Calculated properties

Compound & Symmetry & Case & Theory & Remark & Result \\
\hline
low-density a-InGaZnO$_{4}$ model with ρ = 5.53 g·cm⁻³ & - & O atom (of a hydroxyl; neighbours Ga at 1.90 Å (which has 5 O), Zn at 2.10 Å (4 O), Zn at 2.13 Å (4 O); H at 0.993 Å; 0.99 Å from the defect) at interstitial H (charge +1; as a hydroxyl; nearest metals Ga at 2.3 Å, Zn at 2.4 Å, Zn at 2.5 Å, Zn at 2.5 Å and Ga at 2.9 Å), 1 eV broadening, energy scale calibrated to ZnO's measured peak & r²SCAN with a full core hole & not checked against measurements; a learned potential made the glass & O K-edge peak absorption cross section (single peak) 1.67 Mb \\
amorphous In-Ga oxide (In:Ga = 1:5) & - & Ga atom (neighbours O at 1.82, 1.86, 1.88 and 1.97 Å; nearest metal Ga at 2.75 Å; 2.55 Å from the defect) at an O vacancy (charge +2; the missing O was bonded to 1 In and 2 Ga; nearest metals Ga at 2.4 Å, Ga at 2.6 Å, In at 2.6 Å, In at 3.0 Å and Ga at 3.1 Å) & LAK ΔSCF on r²SCAN geometries & not checked against measurements; a learned potential made the glass; includes a lasting rearrangement of the glass; without the cell's charged background, about 0.2 eV higher per unit of positive charge & ΔE$_{B}$(Ga 2p) with respect to the pristine-film Ga average 0.58 eV \\
SiF$_{3}$CH$_{3}$–NiSi(010) adsorption system (nickel/silicon surface termination, Miller indices in the b < a < c setting) & - & - & r²SCAN+rVV10//rev-vdW-DF2 & the same calculation in rev-vdW-DF2 missed its lab check on binding energies & ΔG$_{ads}$ (harmonic approximation, 200 °C, 10 Pa) 0.79 eV; ΔG$_{ads}$ (harmonic approximation, 300 °C, 10 Pa) 1.01 eV; ΔG$_{ads}$ (harmonic approximation, 400 °C, 10 Pa) 1.23 eV \\
a shorted capacitor of monoclinic (P21/c) ZrO2 (001) between Ta-ended TaN(111) electrodes & - & 8 cation planes thick, clamped to the polar phase's lattice, twofold axis a along the polar phase's long axis, rock-salt TaN strained to fit the film, abrupt single-domain model, planes counted from an interface, mean of both sides & r²SCAN+rVV10 & not checked against measurements & g(E$_{F}$) for cation layer 1 0.15 per eV per cation; g(E$_{F}$) for cation layer 2 0.010 per eV per cation; g(E$_{F}$) for cation layer 3 0.00098 per eV per cation; g(E$_{F}$) for cation layer 4 0.00011 per eV per cation \\
a-CaMgSi$_{2}$O$_{6}$ & - & reaction Si-O + HF → Si-F + H-O of one molecule with one Si-O bond, at one 1.67 Å bond picked as typical, with the attacked Si bonded to 4 O, and the leaving O to 2 Si and 1 Ca at angles of 88° and 111° to the bond & r²SCAN+rVV10 & this method missed its lab check on reaction energies; a learned potential made the glass; other bonds change too; the search is unsure in glasses with a metal & reaction energy relative to the gas-phase molecule and the pristine glass (negative = exothermic) -0.35 eV \\
interstitial O near the interface of orthorhombic Hf0.5Zr0.5O2(100) on amorphous Al2O3 & - & 4.4 Å into the amorphous Al2O3 from interface 1, bonded to 3 Al at charge 0, bonded to 3 Al at charge -2 & DFT-HSE06 & one site in one model; a metastable level; not converged with the cell's size; a charge may be bound only by the small cell; its depth differs with its charge; this method missed its lab check & defect charge transition energy (-1/-2) above the valence band edge of orthorhombic Hf$_{0.5}$Zr$_{0.5}$O$_{2}$ 2.13 eV; (-1/-2) thermodynamic charge transition level referenced to the conduction-band minimum of orthorhombic Hf$_{0.5}$Zr$_{0.5}$O$_{2}$, positive downward 3.44 eV; (-1/-2) charge transition level above the a-Al$_{2}$O$_{3}$ VBM 1.70 eV; trap depth below the conduction band of amorphous Al$_{2}$O$_{3}$, -1/-2 transition 3.74 eV \\
bilayer of WSiGeN4 (N-Ge-N-W-N-Si-N from the bottom) on WSiGeN4 (N-Si-N-W-N-Ge-N from the bottom) in AbBcBbA BcCaCcB stacking & - & sites lettered from the bottom, anions in capitals & rev-vdW-DF2 & not checked against measurements & interlayer gap Δz between the interfacial atomic planes 2.901 angstrom; electrostatic potential offset between vacuum plateaus (top minus bottom) 81.2 mV; interlayer shear mode frequency in the rigid-layer approximation 14.0 1/cm; rigid-layer breathing mode frequency 24.7 1/cm; ⟨φ⟩_top − ⟨φ⟩_bottom (layer averages of the electrostatic potential at the atoms) 80.3 mV \\
a-MgAl$_{2}$O$_{4}$ & - & one triplet O2 molecule, at one cell's lowest site, centred 2.47 Å from the nearest atom of the undisturbed glass, closest contact O to Al 2.32 Å & r²SCAN+rVV10 & not checked against measurements; a learned potential made the glass; the search can miss sites where the gas takes an electron or reacts; the gas is partly an ion, which semilocal DFT favours & ΔE$_{sol}$ (free gas → dissolved state, negative if exothermic) 1.16 eV; zero-point energy correction to the solution energy 0.05 eV \\
HfZrO4 & Pc & N on O's site, on the O site with 2 Hf + 2 Zr neighbours at a mean 2.19 Å, net spin 0 μB at charge +5 and 1 μB at charge +4, in a metastable form at charge +5 & HISS & it has rearranged away from the named sites; one charge is never the lowest (negative U); an unsure charge correction; a lower structure may be missing; such values missed their lab check & emission FWHM at 0 K for electron capture in charge state +5 0.61 eV \\
α-quartz SiO$_{2}$ & - & sulfur replacing oxygen next to germanium replacing silicon, charge -1, spin 1/2, about C1 symmetry, nucleus: Ge with 3 O at 1.81 to 1.84 Å and 1 S at 2.39 Å, part of the defect and with the most spin & r²SCAN on HSE06 geometries & a lower, rearranged state exists & atomic spin population (Voronoi partitioning) 0.394 electrons \\
monoclinic HfO$_{2}$ & - & vacancy on the hafnium sublattice next to tungsten replacing hafnium, net spin 2 μB at charge +2 and 1 μB at charge +1 & HISS & the same atoms are lower as another defect; the pair isn't bound at some charges & ΔQ in the one-dimensional configuration coordinate diagram (+2/+1) 3.69 amu^½ Å; maximum ionic displacement between the +2 and +1 charge states 0.26 angstrom \\
clean anatase TiO$_{2}$(101) & - & O atom (bonded to C and Al, and to Ti of the surface) of intact adsorbed AlMe2(OiPr), coverage 0.86 per nm² & r²SCAN+rVV10 & - & O–C bond length 1.47 angstrom; O–Al bond length 1.88 angstrom; O–Ti bond length to the surface 2.03 angstrom; height along the surface normal, measured from the adsorbate-free slab's topmost heavy atom 1.2 angstrom \\
[Bi(C$_{4}$H$_{3}$O$_{6}$)(H$_{2}$O)$_{3}$] (solvent: water) & - & roughly octahedral, singlet, ligand bound by 1 alcohol O and 2 carboxyl O, protonated at alcohol O; ligand, in any protonation state: L-tartrate & ωB97M-V/SMD//B3LYP-D4 with no outer waters & - & net atomic charge of bismuth from intrinsic atomic orbitals 1.76 e; intrinsic atomic orbital (IAO) charge of the L-tartrate ligand -2.08 e; average H2O ligand charge (IAO) 0.10 e; IAO charge on the most positive H 0.430 e \\
bare β-Ga2O3(010) & - & surface Ga atom (bonded to 4 O; 1.8 Å below the adsorbate-free surface's top heavy atom) beside reacted Si2Cl6 (split into Cl4Si2 (on O) and 2 × Cl (on Ga)), coverage 0.73 per nm² & r²SCAN ΔSCF on r²SCAN+rVV10 geometries & its lab check passed, but had no case like this; the surface is metastable, as it has a lower form; other products may be lower & XPS chemical shift of Ga 2p3/2 from the substrate component 0.87 eV; Ga 2p3/2 initial-state shift vs. the substrate line 1.00 eV; final-state contribution to the Ga 2p3/2 core-level shift relative to the substrate peak -0.13 eV \\
gaseous SiF(NH2)3 & - & name: triaminofluorosilane & binary-encounter-Bethe (BEB) theory on G0W0 levels//ωB97X-D3(BJ) & not checked against measurements & k$_{ion}$ (Maxwellian electrons, k$_{BT}$ = 2 eV) 2.6e-16 m³/s; k$_{ion}$ (Maxwellian electrons, k$_{BT}$ = 3 eV) 2.1e-15 m³/s; k$_{ion}$ (Maxwellian electrons, k$_{BT}$ = 5 eV) 1.4e-14 m³/s; k$_{ion}$ (Maxwellian electrons, k$_{BT}$ = 10 eV) 7.6e-14 m³/s \\
amorphous Al2SiO5 & - & reaction Al-O + H2 → Al-H + H-O of one molecule with one Al-O bond, at one 1.76 Å bond picked as typical, with the attacked Al bonded to 4 O, and the leaving O to 3 Al at angles of 114° and 128° to the bond & transition-state theory on r²SCAN+rVV10 & not checked against measurements; a learned potential made the glass; rough, as the saddle's unstable mode wasn't resolved; the attacked bond doesn't fully break; a higher saddle may lie on the way; no tunnelling or back reaction & pre-exponential factor including the ZPE term at 25 °C (log10 of the value in s⁻¹) 11.3; pre-exponential factor including the ZPE term at 400 °C (log10 of the value in s⁻¹) 11.5; pre-exponential factor including the ZPE term at 900 °C (log10 of the value in s⁻¹) 11.5 \\
Zr & P63/mmc & Si on Zr's site at the prismatic ⟨a⟩ edge dislocation, Burgers vector 1/3⟨11-20⟩, line along [0001], glide plane (1-100), one defect per 10.2 Å of line & DFT-PBEsol & - & shortest interatomic distance to Si at the core 2.74 angstrom; net charge of Si at the dislocation core from Löwdin population analysis -0.41 e; lowest-energy site to core center distance 1.8 angstrom; excess Voronoi volume of its most stable site in the clean dislocation core -4.2 % \\
HfO$_{2}$ (polar orthorhombic Pca2₁) doped with Ca on 6.25% of the cation sublattice and charge-balanced by vacancies on 3.12% of O sites & - & (001) film at -2% biaxial strain, one quasi-random Hf30Ca2O62 cell, uniform polarization reversal through the tetragonal structure & DFT (LDA) & the same calculation in r2SCAN+rVV10 missed its lab check; real films switch at far lower fields & intrinsic coercive field for forward switching, from the steepest slope of the energy path 10.2 MV/cm; intrinsic coercive field from the maximum slope of the switching path, backward 2.7 MV/cm \\
freestanding (-111)-oriented monoclinic ZrO$_{2}$ (P21/c) thin film with a thickness of 6 cation layers & - & with 2 H2O taken up on each face, doped with 1 Sr for Zr and 1 O vacancy per 44 Å² cell, dopants in the second cation layer & one-shot HSE06 on r²SCAN+rVV10 orbitals and geometries & not checked against measurements & dopant solution energy (rocksalt SrO consumed, monoclinic ZrO$_{2}$ formed) 1.223 eV per Sr \\
polar Pca2₁ phase of Hf$_{0.5}$Zr$_{0.5}$O$_{2}$ with 12.5 cat.% Ce & - & clamped to the polar phase's (001) plane at -2% biaxial strain, in its own lowest orientation, one quasi-random Hf14Zr14Ce4O64 cell & DFT-r2SCAN & not checked against measurements & energy difference from the polar Pca2_1 film, E − E$_{film}$(Pca2_1) -23.0 meV per formula unit \\
interstitial hydrogen near the HfSiO$_{4}$/Si(001) heterointerface & - & 0.2 Å into the amorphous HfSiO4 from interface 1, the upper (001) face of Si against HfSiO4, bonded to 1 Hf + 1 Si at charge +1, bonded to 1 Si at charge -1 & DFT-HSE06 & one site in one model; one charge is only metastable; includes a wider rearrangement of the stack; not converged with the cell's size; this method missed its lab check; includes rebonding & ΔQ = (Σ m$_{i}$ ΔR_i²)^½ between charge states +1 and -1 15.5 amu^½ Å \\
Ga3AlP4 & P-43m & interstitial Ta, an ordered alloy & DD-RSH-CAM & a lower state may be missing; this method missed its lab check on levels & emission FWHM at 300 K for electron capture in charge state +2 0.22 eV \\
gaseous Ru(OMe)2 & - & name: dimethoxoruthenium & binary-encounter-Bethe (BEB) theory on G0W0 levels//ωB97X-D3(BJ) & not checked against measurements & total electron-impact ionization cross section at 10 eV 0.318 Å²; total electron-impact ionization cross section at 12 eV 1.25 Å²; total electron-impact ionization cross section at 15 eV 2.98 Å²; total electron-impact ionization cross section at 20 eV 6.47 Å²; total electron-impact ionization cross section at 30 eV 11.3 Å²; total electron-impact ionization cross section at 50 eV 15.3 Å² \\
Nb$_{2}$N (niobium nitride) & P-31m & vacancy-assisted vanadium migration, on Nb's site, paired with a vacancy of Nb & optB86b-vdW on r²SCAN geometries & not checked against measurements; activation energies built on it missed their lab check & migration barrier within the (001) plane 2.94 eV; upper bound on the migration barrier for three-dimensional diffusion 3.54 eV; maximum saddle-point energy of the dopant-moving jumps, with the lowest dopant–vacancy pair as zero 2.83 eV \\